Calculated properties

LaW2Ge2C [P4/mmm] | HISS+SOC | computed bandgap 0.00 eV
Bi3S3O2 [I4/mmm, no. 139] | r²SCAN+D3(BJ) (remark: without LO-TO splitting) | highest Γ-point phonon frequency 531 cm⁻¹
LaNi2Ga2 intermetallic [I4/mmm, no. 139], on the lattice of LaAg2Ga2 | r2SCAN (remark: without LO-TO splitting) | highest Γ-point phonon frequency 201 cm⁻¹
BeZn3S3Se [R3m, no. 160] | PBEsol | Debye temperature from elastic constants 376.2 K
ordered Ba0.5Sr0.5LaAu2Sn2 [C2/m, no. 12] | SevenNet-l3i5 (machine-learned potential) | isotropic shear modulus μ (Hill approximation) 17.54 GPa | E_VRH 47.30 GPa | highest Gamma-point phonon wavenumber of the calculated cell 136.4 cm⁻¹ | isotropic Poisson ratio (VRH) 0.348 | polycrystalline longitudinal sound velocity 2.986 km s⁻¹ | transverse sound velocity vt of the polycrystalline aggregate 1.440 km s⁻¹
TiSn [I4/mmm] | PBEsol+DMFT | maximum dynamically screened moment of a d shell in the paramagnetic state 0.259 μB | highest instantaneous on-site magnetic moment of the d electrons 1.679 μB | quasiparticle mass enhancement 1.246
Mo3Au2 intermetallic [I4/mmm, no. 139], on the lattice of Ta3Au2 | mBEEF | electronic density of states near the Fermi level (within about 0.2 eV) 0.613 states/eV per atom
ordered Hf0.5Ti0.5As0.5P0.5 [P-6m2, no. 187] | HSE06 | electronic density of states near the Fermi level (within about 0.2 eV) 0.220 states/eV per atom
Gd2Si2O7 [C2/m], at 10 GPa | rigid-ion Morse (force field) | frequency of the lowest Γ-point optical mode (negative values denote imaginary frequencies) 100.8 cm⁻¹
Ta4Nb [R-3m] | r2SCAN | electronic density of states near the Fermi level (within about 0.2 eV) 1.282 states/eV per atom
ZnI2 [P-3m1], on the lattice of ZnAt2 | r²SCAN+D3(BJ) | frequency of the lowest Γ-point optical mode (negative values denote imaginary frequencies) 45.67 cm⁻¹
CuGa3As2Te2 [P-4m2, no. 115], +1% biaxial strain in the (110) plane, other dimensions held | r2SCAN | ΔE vs. the undeformed cell 2.156 meV/atom | mean in-plane stress (negative in compression) 1.354 GPa
zirconium niobium carbide (Zr3NbC4) [Cmmm, no. 65] | SCAN+rVV10 | volume 12.5 Å³/atom
barium strontium oxide (Ba2SrO3) [Cmcm, no. 63], at 3 GPa | PBEsol (remark: without LO-TO splitting) | highest Γ-point phonon frequency 460 cm⁻¹
zinc blende beryllium telluride, +1.5% biaxial strain in the (111) plane, other dimensions held | DD-PBE0 | computed minimum direct energy gap 4.206 eV; vs lab value: unstrained BeTe (zinc blende, F-43m): smallest direct gap 4.1 eV (300 K, optical reflection)
LuScSe2O6F2 [Pm, no. 6] | LC-ωPBE (remark: doubtful: the cell and its end members may not have kept one structure) | mixing energy relative to ScSeO3F and LuSeO3F in the P21/m structure 14.28 meV/atom
cesium magnesium cadmium phosphide (CsMg2Cd2P3) [R-3m, no. 166] | PBEsol (remark: doubtful) | conduction-band effective mass 0.33 mₑ
Cr3Si-type Nb3Pt | HSE06 (remark: doubtful: it includes the strain energy of another functional's geometry) | ΔHf -0.51 eV atom⁻¹
MgTiCu2Ga2 [P-3m1] | HSE06 | computed bandgap 0.00 eV
Mg2SeTe [P4/mmm], +2.25% shear strain between [100] and [001] | r2SCAN (remark: without LO-TO splitting) | highest Γ-point phonon frequency 242 cm⁻¹
Cu2CdSiS4 [Pc] | HSE06 | computed bandgap 2.54 eV; vs lab value: Cu2CdSiS4 (wurtz-stannite, Pmn21): band gap 2.45 eV (300 K, indirect)
ScAsO3 [R3m, no. 160] | PET-MAD-S 1.6 (machine-learned potential) | volume 14.5 Å³/atom
Mo5PtAl2 intermetallic [P-4m2, no. 115] | EAM (force field) | volume 16.3 Å³/atom
ZrTe2 (zirconium(IV) telluride) [R-3m, no. 166], +1% biaxial strain in the (0001) plane, other dimensions held | r²SCAN+D3(BJ) | frequency of the lowest Γ-point optical mode (negative values denote imaginary frequencies) 101.9 cm⁻¹
hafnium lead oxide (HfPbO4) [I-4m2, no. 119] | PBEsol | ΔHf -2.16 eV atom⁻¹
LaNi2PC [Cmcm, no. 63] | PBEsol (remark: without LO-TO splitting) | highest Γ-point phonon frequency 678 cm⁻¹
zirconium aluminum germanide (Zr2Al3Ge) [Pmm2, no. 25] | N12 | electronic density of states near the Fermi level (within about 0.2 eV) 0.412 states/eV per atom
LiZn2ScSe4 [I-42m] | HISS | conduction-band effective mass 0.31 mₑ
ordered Ga0.6In0.4P0.8Sb0.2 [Cm, no. 8] | SevenNet-0 (machine-learned potential) (remark: without LO-TO splitting) | highest Γ-point phonon frequency 338 cm⁻¹
hafnium vanadium selenide (HfVSe4) [P2/m, no. 10] | HSE06+D3(BJ) | net magnetization 0.21 μB per atom
Ca2AgZn [P4/mmm] | PBEsol | bulk resistivity at room temperature 14.2 micro-ohm cm
calcium zirconium hafnium oxide (CaZrHf2O7) [C2, no. 5], +1% biaxial strain in the (001) plane | r2SCAN | frequency of the lowest Γ-point optical mode (negative values denote imaginary frequencies) 55.39 cm⁻¹